DFT results

K<sub>3</sub>MgMn<sub>2</sub>Cl<sub>9</sub> (potassium magnesium manganese chloride) (space group P-3m1, trigonal) was studied in r²SCAN+U+rVV10 shifted to the HSE06 gap, where its static index of refraction (electronic only) equals 1.72, its ε<sub>∞</sub> equals 2.94, its index of refraction at 589 nm equals 1.74, its static electronic birefringence equals 0.000, its optical anisotropy Δn (589 nm) equals 0.000 and its Abbe number V<sub>d</sub> equals 41. Within DFT-r2SCAN, Ba2PtIrN2 (space group Pmmm) is found to have a perceptual lightness L* of 68, a CIELAB a* of 6, a b* (CIELAB color) of 8 and a chroma in the CIE L*a*b* colour space of 10. Within DFT-r2SCAN, Nb<sub>2</sub>MoRu<sub>5</sub>B<sub>2</sub> (niobium molybdenum ruthenium boride) (space group P4/mbm, tetragonal) is found to have a mean atomic volume of 13 Å³ per atom. Within r²SCAN+rVV10 shifted to the HSE06 gap, Rb<sub>2</sub>VSe<sub>5</sub> (rubidium vanadium selenide) (space group C2, monoclinic) is found to have a static index of refraction (electronic only) of 2.82, an ε<sub>∞</sub> of 7.94, an index of refraction at 589 nm of 2.81, a static electronic birefringence of 1.472, an optical anisotropy Δn (589 nm) of 0.400 and an optical absorption edge at 1 μm⁻¹ (direct transitions only) of 1.51 eV. CoMn2O6 (space group Cmce) was studied in r²SCAN+U+rVV10, where its cobalt electric field gradient (V<sub>zz</sub>) equals 12.3 ×10²¹ V/m², its electric field gradient asymmetry η at the cobalt nucleus equals 0.06, its absolute value of the nuclear quadrupole coupling constant of cobalt equals 125 MHz, its highest NQR transition frequency for Co equals 26.7 MHz, its manganese electric field gradient (V<sub>zz</sub>) equals 2.28 ×10²¹ V/m² and its electric field gradient asymmetry η at the manganese nucleus equals 0.02. Within r²SCAN with spin–orbit coupling, Sr<sub>2</sub>TiO(AsO<sub>4</sub>)<sub>2</sub> (space group Cc, monoclinic) is found to have a r2SCAN gap with SOC of 3.53 eV. C<sub>3</sub>H<sub>7</sub>N<sub>3</sub>O<sub>5</sub> (space group C2/c, monoclinic) was studied in GW (G₀W₀@r²SCAN), where its computed band gap equals 8.6 eV. Sn<sub>2</sub>Se<sub>3</sub>S (space group Pm, monoclinic) was studied in r²SCAN+rVV10 shifted to the HSE06 gap, where its static index of refraction (electronic only) equals 2.96, its ε<sub>∞</sub> equals 8.78, its index of refraction at 589 nm equals 3.56, its static electronic birefringence equals 0.095, its optical anisotropy Δn (589 nm) equals 0.212 and its optical absorption edge at 1 μm⁻¹ (direct transitions only) equals 1.94 eV.